| Formula | Symmetry | Case | Theory | Density of states within about 0.4 eV of the Fermi energy [states/eV per atom] |
|---|---|---|---|---|
| Ga<sub>7</sub>Zn<sub>5</sub>La | C2, No. 5 | neutral oxygen interstitial (O<sub>i</sub>), 26-atom cell | r2SCAN | 0.338 |
| SnRh<sub>5</sub>YP<sub>2</sub> | P4/mmm, No. 123 | substitutional gallium on the tin site (GaSn), 1 in 4 | HSE06 | 0.274 |